First-principles data

compound & symmetry & case & method & remark & result \\
\hline
Zn$_2$SeS & P$\bar{4}$m2 & +1% biaxial strain in the (001) plane & HSE06 & - & calculated minimum direct energy gap 2.491 eV \\
Fe$_4$Ni & Fmmm & +2% biaxial strain in the (001) plane & PBEsol & doubtful & E(ε) − E(0) 8.926 meV atom⁻¹ \\
BaPbTi$_2$O$_6$ & Pmm2 & +1.5% biaxial strain in the (001) plane & PBEsol & - & calculated minimum direct energy gap 2.021 eV \\
Hf$_3$TaTi$_2$N$_6$ & C2/m & - & r2SCAN & - & atomic volume 11 Å^3/atom \\